{"formula": "XeF2 on a free-standing WS2 monolayer", "case": "molecularly adsorbed at 0.72 per nm²", "xc": "r²SCAN+rVV10", "closest nonbonded contact between adsorbate Xe and surface S [angstrom]": 3.76, "maximum change in Xe–F bond length upon adsorption [angstrom]": 0.008}